Computed values

At the LAK on r2SCAN geometries level, an In atom (bonded to 6 O at 2.11 to 2.28 Å) in amorphous In-Ga-O with In:Ga = 1:2 (quenched structure 6, no defects) (remark: such values missed their lab check, which had only other elements; a learned potential made the glass) shows a quadrupole coupling C_Q of ¹¹⁵In of 181 MHz.

According to HSE06 on r2SCAN geometries, an In atom (bonded to 6 O; 3.71 Å from the defect) at an O vacancy holding one H (charge +1; as H on metal; the missing O was bonded to 4 In; nearest metals In at 2.1 Å, In at 2.2 Å, In at 2.6 Å, In at 2.6 Å and In at 3.7 Å) in amorphous In-Ga-Zn oxide (In:Ga:Zn = 3:1:1) (remark: such values missed their lab check, which had only other elements; a learned potential made the glass; the sign means little, as η is near 1) has a quadrupole coupling C_Q of ¹¹⁵In of 192 MHz.

According to LAK on r2SCAN geometries, an In atom (bonded to 6 O at 2.08 to 2.34 Å) in amorphous In-Zn-O with In:Zn = 1:3 (quenched structure 5, no defects) (remark: such values missed their lab check, which had only other elements; a learned potential made the glass) has a quadrupole coupling C_Q of ¹¹⁵In of -219 MHz.

At the HSE06 on r2SCAN geometries level, an In atom (bonded to 6 O; to 5 O without the defect; 2.68 Å from the defect) (the higher in coupling of 2 such) at interstitial H (charge -1; as a hydroxyl; nearest metals Zn at 2.6 Å, Zn at 2.6 Å, In at 2.7 Å, In at 2.7 Å and Zn at 3.0 Å) in amorphous In-Zn-O with In:Zn = 1:1 (remark: such values missed their lab check, which had only other elements; a learned potential made the glass; it may ionize in a larger cell; metals trap two of the electrons, and in HSE06 such forms are almost never as stable as charge +1; includes a lasting rearrangement of the glass) shows a quadrupole coupling C_Q of ¹¹⁵In of 301 MHz.

At the r2SCAN with semicore states level, an In atom (bonded to 6 O at 2.15 to 2.35 Å) in amorphous In-Zn-O with In:Zn = 5:1 (quenched structure 3, no defects) (remark: such values missed their lab check, which had only other elements; a learned potential made the glass) shows a quadrupole coupling C_Q of ¹¹⁵In of 116 MHz.

At the LAK on r2SCAN geometries level, an In atom (bonded to 5 O; 3.99 Å from the defect) at an O vacancy holding one H (charge -1; as H on metal; the missing O was bonded to 1 Ga and 2 Zn; nearest metals Zn at 1.6 Å, Ga at 1.6 Å, Zn at 2.6 Å, Zn at 2.7 Å and Zn at 3.4 Å) in amorphous In-Ga-Zn-O (In:Ga:Zn = 2:1:1) (remark: such values missed their lab check, which had only other elements; a learned potential made the glass; it may ionize in a larger cell; metals trap two of the electrons, and in HSE06 such forms are almost never as stable as charge +1) shows a quadrupole coupling C_Q of ¹¹⁵In of -152 MHz.

According to LAK on r2SCAN geometries, an In atom (bonded to 6 O; 3.59 Å from the defect) at interstitial H (charge +1; as a hydroxyl; nearest metals In at 2.6 Å, In at 2.8 Å, In at 2.8 Å, Ga at 3.3 Å and In at 3.6 Å) in amorphous In-Ga-O with In:Ga = 2:1 (remark: such values missed their lab check, which had only other elements; a learned potential made the glass) has a quadrupole coupling C_Q of ¹¹⁵In of 154 MHz.

According to r²SCAN, an In atom (bonded to 6 O; 2.72 Å from the defect) at an O vacancy (charge +2; the missing O was bonded to 2 In and 2 Zn; nearest metals Zn at 1.8 Å, In at 2.6 Å, Zn at 2.6 Å, In at 2.7 Å and In at 3.4 Å) in amorphous In-Ga-Zn oxide (In:Ga:Zn = 2:1:3) (remark: such values missed their lab check, which had only other elements; a learned potential made the glass; includes a lasting rearrangement of the glass) has a quadrupole coupling C_Q of ¹¹⁵In of -161 MHz and a field-gradient asymmetry η of 0.67.